First-principles data

1. layered hexagonal AlN (layers constrained to be planar) co-doped with 4.17% Ti on the cation sublattice and 4.17% C on the anion sublattice, stress-free, Al₄₆Ti₂C₂N₄₆ SQS supercell, one configuration: r2SCAN+rVV10 ECN of C 5.0, mean bond length of carbon atoms 1.966 Å